First-principles data

Nb3C3Sb [P4/mmm, tetragonal]
functional: r2SCAN
ρ_calc: 7.40 g/cc
formation energy with respect to competing phases: 281 meV per atom
cohesive energy of the solid: 6.65 eV atom⁻¹
total DOS at the Fermi energy: 0.39 per eV per atom

Y3Sc4Zr3Rh6B14 [P6/mmm]
functional: r2SCAN
ρ_calc: 6.54 g/cc
formation energy with respect to competing phases: 66 meV per atom
cohesive energy of the solid: 6.36 eV atom⁻¹
total DOS at the Fermi energy: 0.36 per eV per atom

Ba2SnGeO6 [R-3m, rhombohedral]
functional: r2SCAN
ρ_calc: 6.70 g/cc
formation energy with respect to competing phases: 47 meV per atom
cohesive energy of the solid: 5.26 eV atom⁻¹

Hf2Mn3Al [P63/mmc]
functional: PBEsol
ρ_calc: 10.73 g/cc
formation energy with respect to competing phases: -23 meV per atom
total DOS at the Fermi energy: 0.71 per eV per atom

WFe [P63/mmc, hexagonal]
functional: r2SCAN
ρ_calc: 14.54 g/cc
formation energy with respect to competing phases: 235 meV per atom
cohesive energy of the solid: 6.08 eV atom⁻¹
total DOS at the Fermi energy: 0.86 per eV per atom

AlCr2TiN4 [R-3m]
functional: r2SCAN
ρ_calc: 5.49 g/cc
formation energy with respect to competing phases: 341 meV per atom
cohesive energy of the solid: 5.28 eV atom⁻¹
total DOS at the Fermi energy: 0.29 per eV per atom

TlTi2O2 [I4/mmm, tetragonal]
functional: r2SCAN
ρ_calc: 7.51 g/cc
cohesive energy of the solid: 5.37 eV atom⁻¹
total DOS at the Fermi energy: 0.905 per eV per atom

BaMgTe2 [I4/mcm]
functional: r²SCAN+rVV10
ρ_calc: 5.25 g/cc
formation energy with respect to competing phases: 51 meV per atom
cohesive energy of the solid: 3.79 eV atom⁻¹

Ti2SiO6 [P-31m, trigonal]
functional: r2SCAN
ρ_calc: 4.42 g/cc
formation energy with respect to competing phases: 254 meV per atom
cohesive energy of the solid: 6.42 eV atom⁻¹

Re5Os4B [P63/mmc, hexagonal]
functional: r2SCAN
ρ_calc: 20.85 g/cc
formation energy with respect to competing phases: 94 meV per atom
cohesive energy of the solid: 7.59 eV atom⁻¹
total DOS at the Fermi energy: 0.61 per eV per atom

NaHgAs [Fddd, orthorhombic]
functional: r²SCAN+rVV10
ρ_calc: 5.98 g/cc
formation energy with respect to competing phases: 20 meV per atom
cohesive energy of the solid: 1.96 eV atom⁻¹

MgCoS2 [I-42d, tetragonal]
functional: r2SCAN
ρ_calc: 2.99 g/cc
formation energy with respect to competing phases: 60 meV per atom
cohesive energy of the solid: 4.12 eV atom⁻¹